DFT results

With PBEsol+D3(BJ), we obtain for trigonal Cu1 Hg1 Li2 Sb2 (P3m1) (3 + 3 superlattice) a density of states within about 0.4 eV of the Fermi level of 0.296 states/eV per atom.
Calculations on a 2D slab of hafnium diselenide (two layers, parallel, Se over Se) with PBE+D3(BJ) yield a binding energy of the two layers of 0.276 J/m².
Calculations on orthorhombic Ge2 Si2 Ti1 V1 (F222) (1 + 1 superlattice) with SevenNet-l3i5 (machine-learned potential) yield a volume of 14 Å³ per atom.
With HSE, we obtain for a 2D slab of germanium carbide (two layers, parallel, C over a hollow) (remark: doubtful) an electron affinity of 2.9 eV.
Calculations on CuAu-ordered Ga2PAs (P-4m2) with HSE06@PBE yield a calculated band gap of 1.9 eV. Experimentally, GaP0.5As0.5 (alloy, F-43m) has a band gap of 2.05 eV.
Calculations on tetragonal strontium magnesium fluoride (P4/mmm) with GGA-PBEsol yield a mean electron mass of 0.52 electron masses.
With DFT-LDA, we obtain for trigonal Mo1 S2 Se1 Te1 V1 (P3m1) (2 + 2 superlattice) a net moment of 0.1 μB per atom.
With GGA-PBEsol, we obtain for LaBiTe2F2 (P3m1) (1 + 1 superlattice) a mean electron mass of 0.25 electron masses.